First-principles data

ScCuSe<sub>2</sub> (C2/m) | r²SCAN | energy spacing of the two uppermost valence bands 0.00 eV
Pt<sub>2</sub>LiNa<sub>3</sub>O<sub>6</sub> (C2/m) | r²SCAN | energy spacing of the two uppermost valence bands 0.08 eV
MoH<sub>5</sub>C<sub>9</sub>O<sub>3</sub>F<sub>3</sub> (P1) | r²SCAN+rVV10 | energy spacing of the two uppermost valence bands 0.17 eV
C3H7CdNO6 (Pna21) | r²SCAN+rVV10 | energy spacing of the two uppermost valence bands 0.00 eV
SmCs<sub>3</sub>F<sub>6</sub> (C2/m) | r²SCAN | energy spacing of the two uppermost valence bands 0.00 eV
indium sesquiselenide (Imm2) | r²SCAN+rVV10 | energy spacing of the two uppermost valence bands 0.72 eV
PbSr<sub>2</sub>BaCl<sub>8</sub> (Pmmm) | r²SCAN+rVV10 | energy spacing of the two uppermost valence bands 0.16 eV
Ba<sub>3</sub>O<sub>5</sub>C (I4/mcm) | r²SCAN | energy spacing of the two uppermost valence bands 0.00 eV
C<sub>10</sub>H<sub>12</sub>AgAsF<sub>6</sub>N<sub>4</sub> (C2/c) | r²SCAN+rVV10 | energy spacing of the two uppermost valence bands 0.00 eV
Sn<sub>3</sub>Cs<sub>4</sub>Br<sub>10</sub> (I4/mmm) | r²SCAN+rVV10 | energy spacing of the two uppermost valence bands 0.43 eV
K<sub>4</sub>Mo<sub>5</sub>O<sub>15</sub>(SeO<sub>3</sub>)<sub>2</sub>·2H<sub>2</sub>O (C2) | r²SCAN | energy spacing of the two uppermost valence bands 0.01 eV
Y<sub>2</sub>NBrCl<sub>2</sub> (C2/m) | r²SCAN+rVV10 | energy spacing of the two uppermost valence bands 0.37 eV
C<sub>2</sub>H<sub>7</sub>BaO<sub>8</sub>P (P2<sub>1</sub>/c) | r²SCAN+rVV10 | energy spacing of the two uppermost valence bands 0.00 eV
YLi<sub>2</sub>PO (P4/mmm) | r²SCAN | energy spacing of the two uppermost valence bands 0.00 eV
RhAgK<sub>2</sub>Br<sub>6</sub> (P-3m1) | r²SCAN+rVV10 | energy spacing of the two uppermost valence bands 0.00 eV
C<sub>13</sub>H<sub>13</sub>N<sub>5</sub>O (P-1) | r²SCAN+rVV10 | energy spacing of the two uppermost valence bands 0.00 eV
C18H15NO2 (P-1) | r²SCAN+rVV10 | energy spacing of the two uppermost valence bands 0.02 eV
LaY3N4 (P2/c) | r²SCAN | energy spacing of the two uppermost valence bands 0.00 eV
Cs3YSc2Te6 (C2/m) | r²SCAN+rVV10 | energy spacing of the two uppermost valence bands 0.00 eV
Sm<sub>2</sub>CeRb<sub>2</sub>Se<sub>6</sub> (C2/m) | r²SCAN+rVV10 | energy spacing of the two uppermost valence bands 0.00 eV
Sn<sub>2</sub>Zr<sub>3</sub>S<sub>8</sub> (C2/m) | r²SCAN+rVV10 | energy spacing of the two uppermost valence bands 0.84 eV
InCsBr<sub>3</sub> (P-1) | r²SCAN+rVV10 | energy spacing of the two uppermost valence bands 0.36 eV
Tb<sub>3</sub>Sm<sub>5</sub>N<sub>8</sub> (R-3m) | r²SCAN | energy spacing of the two uppermost valence bands 0.00 eV
InRb<sub>3</sub>Br<sub>6</sub> (P2<sub>1</sub>/c) | r²SCAN+rVV10 | energy spacing of the two uppermost valence bands 0.00 eV
BiMoO4F (P21/c) | r²SCAN | energy spacing of the two uppermost valence bands 0.00 eV
stronalsite (Al<sub>4</sub>SrNa<sub>2</sub>Si<sub>4</sub>O<sub>16</sub>) | r²SCAN | energy spacing of the two uppermost valence bands 0.00 eV
ScH<sub>2</sub>Br<sub>3</sub> (P6<sub>3</sub>/mmc) | r²SCAN+rVV10 | energy spacing of the two uppermost valence bands 0.31 eV
C<sub>16</sub>H<sub>16</sub>CdO<sub>10</sub>S (C2) | r²SCAN+rVV10 | energy spacing of the two uppermost valence bands 0.50 eV
cubic antiperovskite Sr<sub>3</sub>AsN | r²SCAN+rVV10 | energy spacing of the two uppermost valence bands 0.00 eV
paracostibite cobalt sulfoantimonide | r²SCAN | energy spacing of the two uppermost valence bands 0.00 eV
AuK<sub>4</sub>BrCl<sub>2</sub> (P2/m) | r²SCAN+rVV10 | energy spacing of the two uppermost valence bands 0.96 eV
BeP2 (P41212) | r²SCAN | energy spacing of the two uppermost valence bands 0.00 eV